DFT results

At the r2SCAN-L level, Sc<sub>2</sub>BiSbS<sub>4</sub> (C2) shows a theoretical bandgap of 0.00 eV. According to rev-vdW-DF2, the point defect Ge<sub>Si</sub> in MgRuRhSi (F-43m) (on 1 of 8 sublattice sites) has a density of states N(E) averaged over approximately E<sub>F</sub> ± 0.4 eV of 0.379 states/eV per atom.